Calculated properties

Task: estimate the HSE06+D3(BJ) result for Bi2BaO4 in C2/m.
Answer: volume 18.2 Å³ per atom

Q: What does rigid-ion Morse (force field) give for thortveitite-type scandium pyrogermanate in C2/m ((100) in-plane biaxial strain of +1.5%)?
A: The volume is 12.8 Å³ per atom.

Task: estimate the PET-MAD-S 1.6+D3(BJ) (machine-learned potential) result for Cd2Hg3STe4 in Cm.
Answer: volume 32.6 Å³ per atom

Task: estimate the r2SCAN+D3(BJ) result for Ga2Se3S2 in Cm.
Answer: volume 23.5 Å³ per atom

Q: What does r2SCAN meta-GGA give for Ag5BrI4 in I4/mmm ((110) in-plane biaxial strain of +2%)?
A: The volume is 28.5 Å³ per atom.

Task: estimate the r2SCAN meta-GGA result for AlInSb2 in P-4m2.
Answer: volume 32.2 Å³ per atom

Task: estimate the PET-MAD-S 1.6 (machine-learned potential) result for CuZnBa2 in P4/mmm.
Answer: volume 31.7 Å³ per atom

Q: What does r2SCAN meta-GGA give for PdK2Se2 in Cmc2_1?
A: The volume is 27.9 Å³ per atom.